DFT results

Nb$_{10}$Pb$_{7}$ (space group P$\bar{3}$1m, no. 162)
functional: PET-MAD-S 1.6 (machine-learned potential)
elastic constant C44: 60.06 GPa
Poisson's ratio (Hill average): 0.292
longitudinal speed of sound in a polycrystal: 4.093 km/s
transverse speed of sound in a polycrystal: 2.220 km/s
elastic Debye temperature: 266.1 K